Compound & Symmetry & System & Functional & Remark & Hole capture barrier Eb (classical, CCD, initial charge state q = 0) [eV] & Marcus barrier for hole capture in charge state 0 [eV] \\
\hline
anatase TiO2 & I41/amd & vanadium (V, which isn't a vacancy) on Ti's site, net spin 0 μB at charge +1 and 1 μB at charge 0 & HSE06 hybrid DFT & the carrier changes its orbital on the way; the host also self-traps holes; such barriers missed their lab check, and real ones can be far lower & 0.61 & 0.25 \\
ordered Hf₀.₅Zr₀.₅O₂ & No. 7 & Sr dopant on a Hf site (Sr_Hf), net spin moment: 1 μB for charge +1, 0 μB for charge 0 & r2SCAN meta-GGA & the same atoms are lower as another defect; the host also self-traps holes; from an extrapolated curve; such barriers missed their lab check, and real ones can be far lower & 0.20 & 0.23 \\